DFT results

[DD-RSH-CAM with spin-orbit coupling] GaSiTe [R-3m]: calculated bandgap difference (lowest direct − fundamental, DD-RSH-CAM) = 0.39 eV
[DD-RSH-CAM with spin-orbit coupling] SnHfO4 [P2/c]: calculated bandgap difference (lowest direct − fundamental, DD-RSH-CAM) = 0.04 eV
[DD-RSH-CAM with spin-orbit coupling] scheelite-type calcium molybdate [I41/a]: calculated bandgap difference (lowest direct − fundamental, DD-RSH-CAM) = 0.00 eV
[DD-RSH-CAM with spin-orbit coupling] AlGaCu2Se4 [I-4]: calculated bandgap difference (lowest direct − fundamental, DD-RSH-CAM) = 0.00 eV
[DD-RSH-CAM] Al6C3N2 [R-3m]: calculated bandgap difference (lowest direct − fundamental, DD-RSH-CAM) = 0.82 eV
[DD-RSH-CAM with spin-orbit coupling] HgAg2SiSeS3 [Cm]: calculated bandgap difference (lowest direct − fundamental, DD-RSH-CAM) = 0.22 eV
[DD-RSH-CAM] rutile (titanium dioxide): calculated bandgap difference (lowest direct − fundamental, DD-RSH-CAM) = 0.00 eV
[DD-RSH-CAM] ErTlS2 [R-3m] (remark: 4f levels left out): calculated bandgap difference (lowest direct − fundamental, DD-RSH-CAM) = 1.30 eV